SmSbTe (P4/nmm), +1% biaxial strain in the (110) plane by MACE-MPA-0 (machine-learned potential) → energy relative to the unstrained cell 2.447 meV/atom, mean in-plane stress, positive in tension 1.299 GPa
trigonal CGe5Si2 (P3m1, #156), -3% uniaxial strain along [11-20] by MACE-MPA-0 (machine-learned potential) → energy relative to the unstrained cell 5.447 meV/atom, uniaxial stress, positive in tension -2.871 GPa